DFT results

r2SCAN+U gives CoO5Sn2 (space group Cmcm) a mean on-site interatomic force constant (IFC) for Co of 178 N/m, a mean on-site interatomic force constant (IFC) for Sn of 420 N/m and a mean on-site interatomic force constant (IFC) for O of 225 N/m. r2SCAN+rVV10 gives B2 BrK a mean on-site interatomic force constant (IFC) for K of 26 N/m and a mean on-site interatomic force constant (IFC) for Br of 33 N/m. DFT (r2SCAN) predicts that As3Ca2CuZn2 (space group P63/mmc) has a mean on-site interatomic force constant (IFC) for Ca of 70 N/m, a mean on-site interatomic force constant (IFC) for Cu of 89 N/m, a mean on-site interatomic force constant (IFC) for Zn of 78 N/m and a mean on-site interatomic force constant (IFC) for As of 125 N/m. DFT (r2SCAN) predicts that CuLaOS (space group P4/nmm) has a mean on-site interatomic force constant (IFC) for La of 192 N/m, a mean on-site interatomic force constant (IFC) for Cu of 34 N/m, a mean on-site interatomic force constant (IFC) for O of 150 N/m and a mean on-site interatomic force constant (IFC) for S of 95 N/m. DFT (r2SCAN) predicts that LiMoO2(PO4) (space group P21/c) has a mean on-site interatomic force constant (IFC) for Li of 48 N/m, a mean on-site interatomic force constant (IFC) for Mo of 797 N/m, a mean on-site interatomic force constant (IFC) for P of 981 N/m and a mean on-site interatomic force constant (IFC) for O of 333 N/m. r2SCAN+rVV10 predicts that AsSc3Te3 (space group P21/m) has a mean on-site interatomic force constant (IFC) for Sc of 101 N/m, a mean on-site interatomic force constant (IFC) for As of 120 N/m and a mean on-site interatomic force constant (IFC) for Te of 94 N/m. r2SCAN+rVV10 gives AlSe2Tl (space group I4/mcm) a mean on-site interatomic force constant (IFC) for Tl of 30 N/m, a mean on-site interatomic force constant (IFC) for Al of 162 N/m and a mean on-site interatomic force constant (IFC) for Se of 111 N/m. DFT (r2SCAN) predicts that α-cristobalite SiO2 (space group P41212) has a mean on-site interatomic force constant (IFC) for Si of 795 N/m and a mean on-site interatomic force constant (IFC) for O of 419 N/m. r2SCAN+rVV10 predicts that BaCd2P2 (space group P-3m1) has a mean on-site interatomic force constant (IFC) for Ba of 75 N/m, a mean on-site interatomic force constant (IFC) for Cd of 72 N/m and a mean on-site interatomic force constant (IFC) for P of 108 N/m. DFT (r2SCAN) gives Y3AlTiS7 (space group P63) a mean on-site interatomic force constant (IFC) for Y of 107 N/m, a mean on-site interatomic force constant (IFC) for Al of 217 N/m, a mean on-site interatomic force constant (IFC) for Ti of 152 N/m and a mean on-site interatomic force constant (IFC) for S of 126 N/m. DFT (r2SCAN) gives Al2Cs3F9 (space group P63/mmc) a mean on-site interatomic force constant (IFC) for Cs of 39 N/m, a mean on-site interatomic force constant (IFC) for Al of 403 N/m and a mean on-site interatomic force constant (IFC) for F of 133 N/m. r2SCAN+rVV10 gives NiPtS4 (space group P2/m) a mean on-site interatomic force constant (IFC) for Ni of 264 N/m, a mean on-site interatomic force constant (IFC) for Pt of 357 N/m and a mean on-site interatomic force constant (IFC) for S of 162 N/m. DFT (r2SCAN) gives Ba3O9Sn2Zr (space group P-3m1) a mean on-site interatomic force constant (IFC) for Ba of 105 N/m, a mean on-site interatomic force constant (IFC) for Zr of 361 N/m, a mean on-site interatomic force constant (IFC) for Sn of 410 N/m and a mean on-site interatomic force constant (IFC) for O of 168 N/m. DFT (r2SCAN) predicts that CaN2Ti (space group Pmmn) has a mean on-site interatomic force constant (IFC) for Ca of 93 N/m, a mean on-site interatomic force constant (IFC) for Ti of 427 N/m and a mean on-site interatomic force constant (IFC) for N of 224 N/m. r2SCAN+rVV10 predicts that BO3Sb (space group Cc) has a mean on-site interatomic force constant (IFC) for Sb of 314 N/m, a mean on-site interatomic force constant (IFC) for B of 593 N/m and a mean on-site interatomic force constant (IFC) for O of 317 N/m. r2SCAN+U predicts that Mn3Cr2Si3O12 (space group Ia-3d) has a mean on-site interatomic force constant (IFC) for Mn of 106 N/m, a mean on-site interatomic force constant (IFC) for Cr of 409 N/m, a mean on-site interatomic force constant (IFC) for Si of 686 N/m and a mean on-site interatomic force constant (IFC) for O of 290 N/m. r2SCAN+rVV10 predicts that C14H12CdN8S2 (space group P-1) has a mean on-site interatomic force constant (IFC) for Cd of 102 N/m, a mean on-site interatomic force constant (IFC) for C of 799 N/m, a mean on-site interatomic force constant (IFC) for N of 609 N/m, a mean on-site interatomic force constant (IFC) for H of 226 N/m and a mean on-site interatomic force constant (IFC) for S of 219 N/m. r2SCAN+U+rVV10 gives Cl6CsW (space group C2/c) a mean on-site interatomic force constant (IFC) for Cs of 28 N/m, a mean on-site interatomic force constant (IFC) for W of 334 N/m and a mean on-site interatomic force constant (IFC) for Cl of 90 N/m. DFT (r2SCAN) predicts that Cs2O8Pt3 (space group C2/m) has a mean on-site interatomic force constant (IFC) for Cs of 40 N/m, a mean on-site interatomic force constant (IFC) for Pt of 642 N/m and a mean on-site interatomic force constant (IFC) for O of 218 N/m. DFT (r2SCAN) gives RhSn2 (space group Cmce) a mean on-site interatomic force constant (IFC) for Rh of 127 N/m and a mean on-site interatomic force constant (IFC) for Sn of 118 N/m. r2SCAN+rVV10 predicts that RbSmSe2 (space group R-3m) has a mean on-site interatomic force constant (IFC) for Rb of 36 N/m, a mean on-site interatomic force constant (IFC) for Sm of 114 N/m and a mean on-site interatomic force constant (IFC) for Se of 83 N/m. DFT (r2SCAN) predicts that CdCu2S2Se2Si (space group Fmm2) has a mean on-site interatomic force constant (IFC) for Cu of 60 N/m, a mean on-site interatomic force constant (IFC) for Cd of 86 N/m, a mean on-site interatomic force constant (IFC) for Si of 248 N/m, a mean on-site interatomic force constant (IFC) for Se of 151 N/m and a mean on-site interatomic force constant (IFC) for S of 157 N/m. DFT (r2SCAN) gives AlLaSe2 (space group Pm) a mean on-site interatomic force constant (IFC) for La of 119 N/m, a mean on-site interatomic force constant (IFC) for Al of 101 N/m and a mean on-site interatomic force constant (IFC) for Se of 95 N/m. DFT (r2SCAN) gives AuGaS2 (space group R-3m) a mean on-site interatomic force constant (IFC) for Au of 117 N/m, a mean on-site interatomic force constant (IFC) for Ga of 116 N/m and a mean on-site interatomic force constant (IFC) for S of 176 N/m.